Calculated properties

compound & symmetry & system & functional & result & measured \\
\hline
Fe3 Ni1 & #139 & - & DFT-r2SCAN & atomic volume 11.7 Å^3/atom & - \\
Eu1 I4 Mn1 & #10 & - & DFT-HSE06 & calculated direct band gap 2.59 eV; calculated band gap with SOC 2.34 eV & - \\
Au3 Ba3 In8 & #12 & - & DFT-r2SCAN & shortest Au–In bond length 2.82 angstrom; shortest Ba–In bond length 3.45 angstrom & - \\
Co1 Ir6 Mn1 & #123 & 193Ir Mössbauer spectroscopy & DFT-r2SCAN & average isomer shift relative to Ir metal 0.46 mm/s & - \\
Na3 S8 Y3 Zr1 & #166 & - & DFT-r2SCAN & energy above the ground-state hull 0.0 meV atom⁻¹; cohesive energy 5.07 eV/atom; ρ 3.19 g/cm³ & - \\
Sr3CdF8 & I4/mmm & - & DFT-r2SCAN & formation energy per atom -3.79 eV/atom & - \\
Pd1 Pt2 Y2 & #127 & - & DFT-r2SCAN & interband contribution to ε$_{2}$ at 0.5 eV 57; interband contribution to ε$_{2}$ at 0.75 eV 50; interband contribution to ε$_{2}$ at 1 eV 25; interband contribution to ε$_{2}$ at 1.25 eV 19; interband contribution to ε$_{2}$ at 1.5 eV 17; interband contribution to ε$_{2}$ at 2 eV 16 & - \\
In4Sn5 & C2/m & - & DFT-r2SCAN & mean net atomic charge of In from Bader analysis 0.13 e; mean net atomic charge of Sn from Bader analysis -0.10 e & - \\
Bi2 O1 Y2 & #12 & - & r2SCAN+rVV10 & Fermi-level DOS including spin-orbit effects 0.27 per eV per atom & - \\
Fe1 O5 Sc1 Sr2 & #36 & - & r2SCAN+U & atomic volume 13.4 Å^3/atom & - \\
Bi1 La3 O2 & #139 & - & DFT-r2SCAN & partial DOS of La 5d states at E$_{F}$ per eV and La atom 0.95; partial DOS of La 4f states at E$_{F}$ per eV and La atom 0.16; partial DOS of Bi 6s states at E$_{F}$ per eV and Bi atom 0.021; partial DOS of Bi 6p states at E$_{F}$ per eV and Bi atom 0.11; partial DOS of O 2p states at E$_{F}$ per eV and O atom 0.040 & - \\
Hf2 Ni1 P1 & #11 & - & DFT-r2SCAN & bulk elastic modulus 176 GPa & - \\
Ge1 Ir1 Y1 & #189 & - & DFT-r2SCAN & DOS at the Fermi level 0.27 per eV per atom & - \\
Au1 In1 & #63 & - & DFT-r2SCAN & formation energy per atom -0.27 eV/atom & Au1 In1 (phase not stated): formation enthalpy -10.8 kcal/mol (298.15 K) \\
Ag1 Al3 Ti2 & #166 & - & DFT-r2SCAN & interband contribution to ε$_{2}$ at 3 eV 11; interband contribution to ε$_{2}$ at 5 eV 17 & - \\
Ag7 Br12 K1 & #204 & - & r2SCAN+rVV10 & bromine site moment 0.05 μ_B & - \\